- an N vacancy near the interface of SiO2 on GaN(1-100), 4.4 Å into the GaN from interface 2, at a site bonded to 4 Ga: HSE (remark: one site in one model; this method missed its lab check) (+1/0) charge transition level above the VBM of amorphous SiO$_{2}$ 4.24 eV, E$_{CBM}$(a-SiO$_{2}$) − ε(+1/0) 3.23 eV, thermodynamic charge transition level ε(0/-1) referenced to the GaN valence band maximum 3.14 eV, CTL (0/-1) depth below the GaN CBM 0.07 eV, (0/-1) charge transition level above the VBM of amorphous SiO$_{2}$ 4.41 eV, E$_{CBM}$(a-SiO$_{2}$) − ε(0/-1) 3.06 eV
- a Si vacancy near the interface of SiO2 on Si0.75Ge0.25(001) strained to Si, 0.6 Å into the Si0.75Ge0.25 from interface 2, at a site bonded to 2 O + 2 Si: HSE (remark: one site in one model; one charge is only metastable; includes a wider rearrangement of the stack; not converged with the cell's size; this method missed its lab check) (0/-1) charge transition level above the VBM of amorphous SiO$_{2}$ 5.99 eV, E$_{CBM}$(a-SiO$_{2}$) − ε(0/-1) 1.48 eV, thermodynamic charge transition level ε(0/-2) referenced to the Si$_{0.75}$Ge$_{0.25}$ valence band maximum 1.18 eV, CTL (0/-2) depth below the Si$_{0.75}$Ge$_{0.25}$ CBM -0.27 eV, (0/-2) charge transition level above the VBM of amorphous SiO$_{2}$ 5.57 eV, E$_{CBM}$(a-SiO$_{2}$) − ε(0/-2) 1.91 eV
- a-SiO$_{2}$/a-InGaZnO$_{4}$ interface with a nearby oxygen vacancy, at a depth of 3.2 Å in amorphous SiO$_{2}$ from interface 1, 2-fold coordinated by Si: HSE (remark: one site in one model; one charge is only metastable; includes a wider rearrangement of the stack; not converged with the cell's size; this method missed its lab check) (+2/0) charge transition level above the VBM of amorphous SiO$_{2}$ 3.54 eV, E$_{CBM}$(a-SiO$_{2}$) − ε(+2/0) 3.93 eV
- a-ZrO$_{2}$/a-SiO$_{2}$ interface with a nearby oxygen vacancy, at a depth of 3.1 Å in amorphous SiO$_{2}$ from interface 1, 2-fold coordinated by Si: HSE (remark: one site in one model; a metastable level; this method missed its lab check) (+1/0) charge transition level above the VBM of amorphous SiO$_{2}$ 3.15 eV, E$_{CBM}$(a-SiO$_{2}$) − ε(+1/0) 4.33 eV
- an O vacancy near the interface of SiO2 on Si(110), 4.7 Å into the amorphous SiO2 from interface 2, at a site bonded to 2 Si: HSE (remark: one site in one model; one charge is only metastable; this method missed its lab check) (+1/0) charge transition level above the VBM of amorphous SiO$_{2}$ 1.10 eV, E$_{CBM}$(a-SiO$_{2}$) − ε(+1/0) 6.37 eV
- H interstitial defect in the vicinity of the orthorhombic Hf$_{0.5}$Zr$_{0.5}$O$_{2}$(100)/a-SiO$_{2}$ interface, depth of 2.8 Å in amorphous SiO$_{2}$ from interface 2, 1 O neighbor(s) in charge state +1, 1 Si and 1 Zr neighbor(s) in charge state -1: HSE (remark: one site in one model; a metastable level; its depth differs with its charge; this method missed its lab check) (0/-1) charge transition level above the VBM of amorphous SiO$_{2}$ 2.86 eV, E$_{CBM}$(a-SiO$_{2}$) − ε(0/-1) 4.61 eV
- an N vacancy near the interface of SiO2 on Si3N4, 6.2 Å into the amorphous Si3N4 from interface 2, at a site bonded to 3 Si: HSE (remark: one site in one model; this method missed its lab check) (-1/-3) charge transition level above the VBM of amorphous SiO$_{2}$ 5.59 eV, E$_{CBM}$(a-SiO$_{2}$) − ε(-1/-3) 1.88 eV
- a Si dangling bond (backed by three C) near the interface of SiO2 on 4H-SiC(11-20), 0.8 Å into the 4H-SiC from interface 2: HSE (remark: one site in one model; this method failed its lab check) (0/-1) charge transition level above the VBM of amorphous SiO$_{2}$ 5.05 eV, E$_{CBM}$(a-SiO$_{2}$) − ε(0/-1) 2.42 eV